Simulation summary

| Compound | Symmetry | Case | Functional | Spin population summed over all Ga atoms [electrons] | Spin population summed over all N atoms [electrons] | Spin population summed over all Rh atoms [electrons] |
|---|---|---|---|---|---|---|
| wurtzite GaN | P63mc | Rh on Ga's site, charge 0, spin 1, about C3v symmetry | r2SCAN on HSE06 geometries | 0.09 | 0.67 | 1.24 |